Crystal; Symmetry; System; Method; Result
Cu2Au3Sb; Cmmm, No. 65; -; DFT-HSE06; K0 115 GPa
La2InSi2; C2/m, No. 12; -; PET-OMAD-S (machine-learned potential); heat of formation -0.58 eV per atom
TiCo5Pt4; P4/mmm, No. 123; -; DFT-PBEsol; "R at 589 nm 63.75 %; n(589 nm) 2.793; k (589 nm) 4.053; n(193 nm) 1.264; k (193 nm) 1.900"
C18H14N2S4; P21/c, No. 14; -0.5% biaxial strain in the (100) plane; r2SCAN+D4; "E_strain 0.037 meV atom⁻¹; average in-plane stress (tensile positive) -0.136 GPa"
γ-magnesium dihydride; -; -1.6% uniaxial strain along [010]; r2SCAN+D4; "directionally averaged hole effective mass (harmonic mean) 1.110 m_0; E_strain 0.717 meV atom⁻¹; σ_uniaxial (tensile > 0) -1.315 GPa"
Ca5Au4Al; P4/mmm, No. 123; -; DFT-PBEsol; heat of formation -0.63 eV per atom
PtSiCSn; Pmm2, No. 25; -; DFT-HSE06; calculated bandgap energy 0.00 eV
LiIn2AsS2; I-4m2, No. 119; -; mBEEF; directionally averaged hole effective mass (harmonic mean) 0.375 m_0
Pt5InGe; P4/mmm, No. 123; -; DFT-PBEsol; mean atomic volume 16.1 A^3/atom
WSe2; P-6m2; at 0.5 GPa; r2SCAN+rVV10; me* 0.51 m_0
CaSn2O5; C2/c, No. 15; -; SevenNet-l3i5 (machine-learned potential); heat of formation -1.93 eV per atom
AsSeF; P21, No. 4; -; rMS-RPBEl; directionally averaged hole effective mass (harmonic mean) 0.850 m_0